DFT results

We ran GGA-PBE on AlSc$_{3}$O$_{6}$ (#8) (-0.8% uniaxial strain along [010]) and found that its distance from O to its farthest first-shell neighbor is 2.389 Å and its mean lateral strain ε$_{lat}$ is 0.166 %.
When WCrO4 (Cmmm) (+0.5% uniaxial strain along [001]) is calculated with GGA-PBE, the distance from O to its farthest first-shell neighbor is 2.018 Å and the mean lateral strain ε$_{lat}$ is -0.149 %.